First-principles data

Crystal; Space group; System; Functional; Result
Pd9ZrSb2; P4/mmm; neutral palladium vacancy defect (VPd) (site 1 of 4), 24-atom cell, from the pure elements; SOGGA11; formation energy 1.84 eV
Ru3WTi4; P4/mmm; -; SG4; calculated energy band gap 0.00 eV
AlGa3Ca2(0 1 0) surface; Cm; 4.5 Å film; r2SCAN+D3(BJ); E_surf 1.11 J/m2
NiCs2P2S6; P2_1/c; neutral antisite phosphorus on the nickel sublattice (PNi), 44-atom cell; HSE06; "average outward relaxation of the first-neighbor shell around the defect 0.075 Å; largest displacement of a host atom 0.845 Å"